DFT results

* the aqueous cleavage of the Si-Br bond of Si(SiH3)3-Br (a cluster model of silicon after a halogen's etch) by HF, 1 further explicit water, etchant at 1 mol/L, associative path: ωB97M-V/SMD//B3LYP-D4 (remark: this method missed its lab check; no saddle was found, so a constrained structure stands in for it) ΔE_elec of the Si–Br bond-breaking transition state TS2 vs. separated reactants -26.6 kJ mol⁻¹